Simulation summary

monoclinic ZrO2 (space group P21/c), C on O's site next to Ga on Zr's site, charge +2, spin 1/2, on the O site with 3 Zr at a mean 2.09 Å, about C1 symmetry, nucleus: Zr with 7 O at 2.05 to 2.30 Å, 3.47 Å from the atom with the most spin
functional: DD-PBE0 on HSE06 geometries
remark: the isotropic part lacks core polarization
b(⁹¹Zr) (axial hf coupling, A∥ = a + 2b): -1.51 MHz